Calculated properties

monoclinic La2GeRuO8 [C2] / DFT-r2SCAN / total magnetic moment per atom: 0.0 μ_B/atom
BaSrAu2Sb2 [P-3m1] / r²SCAN+rVV10 / spectral reflectance R(λ) at 450 nm: 48 % / spectral reflectance R(λ) at 550 nm: 51 % / spectral reflectance R(λ) at 633 nm: 47 % / spectral reflectance R(λ) at 650 nm: 46 %
Tl2AgScCl6 [I4/m] / r²SCAN+rVV10 / formation energy relative to the convex hull: 1 meV/atom / E_coh: 3.65 eV per atom / density: 4.93 g/cm^3 / formation energy per atom including spin-orbit coupling: -1.615 eV per atom
tetragonal Al4Pd3Mn [P4/mmm] / DFT-r2SCAN / Drude plasma energy ħΩ_p: 5.35 eV / rms electron group velocity at E_F: 6.81 ×10⁵ m/s / bulk resistivity × electron mean free path: 12.5 ×10⁻¹⁶ Ω m² / lowest Drude plasma frequency: 4.25 eV / highest plasma frequency ω_p in any direction: 5.82 eV / ρλ product along the best axis: 10.6 ×10⁻¹⁶ Ω m²